Q: What does PBEsol give for the (110) surface of Nb4Mo (I4/m) (15.4 Å film)?
A: The work function is 3.77 eV.

Q: What does r²SCAN give for the (100) surface of orthorhombic Ba$_2$PbF$_6$ (Immm) (4.3 Å film)?
A: The surface energy is 0.39 J/m2.